Simulation summary

crystal	system	method	remark	result
amorphous SiO2 surface with an OH density of 4.1 nm⁻²	reaction O-H* + O-BCl2* → (O)2BCl* + HCl (later ligand exchange; following O-H* + BCl3 → O-BCl2* + HCl; the grafted B is bonded to one O and one OH of the surface), surface cell area 1.45 nm²	r²SCAN+rVV10	this method missed its lab check on barriers; one patch of a glass that a learned potential made	activation barrier 0.56 eV; reverse barrier (from the adsorbed products) 0.86 eV
H-terminated Si(110) except at the reaction site	reaction Si4H10(g) → Si2H5* + Si2H5* (dissociative adsorption) at two bonded surface atoms (bare Si and bare Si), surface cell area 1.25 nm²	r²SCAN+rVV10	this method missed its lab check on barriers; a lower path may exist; crowded by its periodic images	activation barrier (from the adsorbed state) 0.53 eV; transition-state energy (relative to the separated reactants) -0.19 eV; reverse barrier 2.40 eV; overall barrier (largest rise from any state to a later one) 0.53 eV